First-principles data

B3LYP-D4/C-PCM gives the TS of water-induced Ge–Si bond cleavage in GeH2(SiH3)–SiH3, a SiGe cluster model, in aqueous solution (no further explicit waters, etchant at 1 mol/L, direct path with no adduct; at this point: Ge-O forms, Ge-Si breaks and H transfer) a Ge–Si_LG distance (LG: leaving group) of 3.108 angstrom, an imaginary frequency magnitude of 214 cm⁻¹, a forming Ge–O bond distance of 2.051 angstrom and an angle between the forming bond and the leaving-group bond of 73 degrees.
B3LYP-D4/C-PCM gives the transition state in the aqueous oxidation of the Ge-Si bond of GeH2(SiH3)-SiH3 (a cluster model of SiGe) by H2O2 (no further explicit waters, etchant at 1 mol/L, one-step oxidation; at this point: Ge-O forms, Si-O forms, Ge-Si breaks and O-O breaks) a Ge–Si_LG distance (LG: leaving group) of 2.407 angstrom, an imaginary frequency magnitude of 118 cm⁻¹, a forming Ge–O bond distance of 2.892 angstrom and an angle between the forming bond and the leaving-group bond of 48 degrees.
B3LYP-D4/C-PCM gives the first transition state in the aqueous cleavage of the Ge-Si bond of Ge(SiH3)3-SiH3 (a cluster model of SiGe) by F⁻ with NH4⁺ (3 further explicit waters, etchant at 1 mol/L, its parts already together, direct path with no adduct; at this point: Ge-F forms, Ge-O forms and Ge-Si breaks) a Ge–Si_LG distance (LG: leaving group) of 3.798 angstrom and an imaginary frequency magnitude of 63 cm⁻¹.